Formula; Space group; Case; Functional; Remark; Work function Φ [eV]
La5CS4; I4/m; (110) surface, 12.9 Å film; optB88-vdW; -; 2.64
scandium sulfide (Sc4S); R-3m; (10-11) surface, film thickness 5.8 Å; r²SCAN; doubtful: the cells may differ in a second way, such as a distortion that only some of them made, so their differences needn't come from the stated change; 3.40
strontium copper gallium nitride (SrCuGaN); P4/nmm; (100) surface, film thickness 11.2 Å; rev-vdW-DF2; -; 2.89
Pd-Ni-Cu-In compound PdNiCuIn2; P3m1; (11-20) surface, film thickness 6.4 Å; PBEsol; -; 4.52
vanadium cobalt nickel silicide (V2CoNiSi2); R-3m; (11-20) surface, film thickness 5.7 Å; r²SCAN; -; 4.34
Pd-In compound Pd2In; Pnma; (001) surface, film thickness 16.5 Å; HSE12s; -; 4.36
In-Sn compound In2Sn7; P-31m; (10-10) surface, film thickness 9.8 Å; HSE12s+SOC; -; 3.98
Ti2WAl; P4/mmm; (110) surface, 9.1 Å film; PBEsol; -; 4.62
HfVS2Se2; -; Va_{V}^{×} defect in a sheet, simulation box of 36 atoms; PBEsol; doubtful; 5.69
cobalt digermanide(100); C2/m; film thickness 10.8 Å; SOGGA; -; 4.56
molybdenum zinc nitride (Mo3Zn2N); P4_132; (001) surface, film thickness 10.1 Å; PBEsol; -; 4.37
Pt-Cu compound Pt2Cu13; P-1; (010) surface, film thickness 10.7 Å; HSE06; -; 4.49
MgPtIn; F-43m; (110) surface, 13.4 Å film; HSE06; -; 3.94
IrPtSi; F-43m; (110) surface, 8.0 Å film; HSE06; -; 5.11
W-Ni compound WNi2; Immm; (110) surface, film thickness 8.5 Å; r²SCAN; -; 5.05
Sc-Ag-In compound Sc5Ag4In; P4/mmm; (110) surface, film thickness 9.6 Å; LDA; -; 3.90
Ti-Ni-Cu compound TiNi2Cu; P4/mmm; (110) surface, film thickness 4.3 Å; HSE06; -; 4.37
Pd8Zn2Sb; C2/m; (110) surface, 7.7 Å film; r2SCAN+SOC; -; 4.47
Ti-Pd compound TiPd4; I4/m; (001) surface, film thickness 7.7 Å; mBEEF; -; 4.66
Zr2AgIn; P4/mmm; (110) surface, 4.4 Å film; HISS; -; 3.91
Pt3Ag; R-3m; (11-20) surface, 5.5 Å film; r²SCAN; -; 5.15
Mn-Zn-Ga compound Mn5ZnGa4; P4/mmm; (101) surface, film thickness 7.9 Å; HSE03; -; 4.04
Np-Ir-Sn compound NpIrSn; P-62m; (10-10) surface, film thickness 19.0 Å; PBEsol; -; 3.38
Sn3AsTe2(001); C2/m; film thickness 19.7 Å; vdW-DF3-opt1; -; 4.79
Hf-Ta-Nb compound HfTa4Nb5; P4/mmm; (101) surface, film thickness 12.9 Å; r2SCAN+SOC; -; 3.73
Hf-Pd-Au compound Hf2Pd2Au; -; thin film exposing the (001) face, approximately 10 Å thick, indexed in the unit cell of the ordered structure; HSE06; -; 4.21
CrP4; -; (001) film, about 11 Å thick, with As for the outermost P; r²SCAN; doubtful; 4.90
Cr-Ir-Zn compound CrIr2Zn; P4/mmm; (110) surface, film thickness 9.6 Å; PBEsol; -; 5.04
aluminum selenide (Al5Se8); F-43m; (001) surface, film thickness 15.6 Å; TM; -; 5.59
scandium nickel silicide (Sc2Ni6Si); C2/m; (110) surface, film thickness 8.6 Å; r²SCAN; -; 3.68
barium silver arsenide (BaAg4As2); P4_2/mnm; (001) surface, film thickness 8.6 Å; vdW-DF2; -; 3.86
Sc-Co-Zn compound Sc2Co2Zn; -; thin film exposing the (100) face, approximately 10 Å thick, indexed in the unit cell of the ordered structure; HSE06; -; 3.85